Simulation summary

With PET-OMat-S (machine-learned potential), we obtain for α-ThSi2-type SrSi$_{2}$ (110) (7.8 Å thick film) a surface energy γ of 0.65 J m-2.
Calculations on the (11-20) surface of Si2CGe (R3m) (10.0 Å film) with CHGNet 0.3.0 (machine-learned potential) yield a surface energy γ of 0.57 J m-2.
With DFT-PBE, we obtain for TaVO$_{5}$ (010) (P2$_{1}$/m, No. 11) (9.3 Å thick film) a surface energy γ of 0.63 J m-2.
Calculations on β-Ge$_{3}$N$_{4}$ (0001) (4.6 Å thick film) with SevenNet-l3i5+D3(BJ) (machine-learned potential) yield a surface energy γ of 2.33 J m-2.
With PET-MAD-S 1.6 (machine-learned potential), we obtain for the (100) surface of matlockite-type BaFCl (P4/nmm) (6.6 Å film) a surface energy γ of 0.55 J m-2.
Calculations on CsCl-type VMn (110) (15.9 Å thick film) with DFT-PBEsol (remark: doubtful: it includes the strain energy of another functional's geometry) yield a surface energy γ of 3.46 J m-2.
Calculations on Ti$_{2}$RuAl (110) (P4/mmm, No. 123) (8.8 Å thick film) with SCAN (remark: doubtful: it includes the strain energy of another functional's geometry) yield a surface energy γ of 1.98 J m-2.
With DFT-r2SCAN, we obtain for ilmenite-type MgGeO$_{3}$ (0001) (4.6 Å thick film) a surface energy γ of 1.16 J m-2.
Experiment gives TaC (phase not stated) a mean surface energy of 1.29 J/m² (1373 K). With DFT (LDA), we obtain for TaC (110) (F$\bar{4}$3m, No. 216) (10.2 Å thick film) (remark: doubtful: it includes the strain energy of another functional's geometry) a surface energy γ of 2.55 J m-2.
Calculations on RbAsF$_{6}$ (11$\bar{2}$0) (R$\bar{3}$, No. 148) (11.7 Å thick film) with PET-MAD-S 1.6+D3(BJ) (machine-learned potential) yield a surface energy γ of 0.21 J m-2.
Calculations on Ge$_{2}$N$_{2}$O (010) (Cmc2$_{1}$, No. 36) (11.7 Å thick film) with DFT-PBE yield a surface energy γ of 1.44 J m-2.
Calculations on the (100) surface of Al2AsSb (P-4m2) (19.1 Å film) with revTPSS (remark: doubtful: it includes the strain energy of another functional's geometry) yield a surface energy γ of 0.62 J m-2.
Calculations on the (001) surface of NiAl (P213) (11.6 Å film) with PET-OMat-S (machine-learned potential) yield a surface energy γ of 1.87 J m-2.
Calculations on YSc$_{4}$N$_{5}$ (100) (C2/m, No. 12) (13.9 Å thick film) with DFT-PBE (remark: doubtful: it includes the strain energy of another functional's geometry) yield a surface energy γ of 2.91 J m-2.
Calculations on the (100) surface of LaPd2Sb2 (P4/nmm) (6.9 Å film) with DFT (LDA) yield a surface energy γ of 1.02 J m-2.
With optB88-vdW, we obtain for NiAl$_{3}$ (010) (Pnma, No. 62) (3.7 Å thick film) (remark: doubtful: it includes the strain energy of another functional's geometry) a surface energy γ of 1.71 J m-2.
Calculations on Pb$_{3}$SeTe$_{2}$ (10$\bar{1}$0) (P$\bar{3}$m1, No. 164) (11.6 Å thick film) with DFT-PBEsol yield a surface energy γ of 0.45 J m-2.
Calculations on PdNiSi$_{2}$ (010) (Pmn2$_{1}$, No. 31) (16.1 Å thick film) with PET-OMAD-S (machine-learned potential) yield a surface energy γ of 1.78 J m-2.
Calculations on CdSnSbBi (11$\bar{2}$0) (R3m, No. 160) (4.7 Å thick film) with PET-MAD-S 1.6 (machine-learned potential) yield a surface energy γ of 0.36 J m-2.
With DFT (LDA), we obtain for SnSSe (110) (I4$_{1}$md, No. 109) (5.3 Å thick film) a surface energy γ of 0.42 J m-2.
Calculations on Ba$_{2}$CuO$_{3}$ (001) (Immm, No. 71) (13.0 Å thick film) with DFT-PBEsol yield a surface energy γ of 0.46 J m-2.
Calculations on TiIrO$_{4}$ (100) (I$\bar{4}$m2, No. 119) (5.8 Å thick film) with DFT-PBE yield a surface energy γ of 0.82 J m-2.
Calculations on Ga$_{4}$PAs$_{3}$ (010) (Cm, No. 8) (10.1 Å thick film) with DFT-PBEsol yield a surface energy γ of 0.72 J m-2.
With DFT-r2SCAN, we obtain for FeSi-type PtGa (001) (7.5 Å thick film) a surface energy γ of 1.12 J m-2.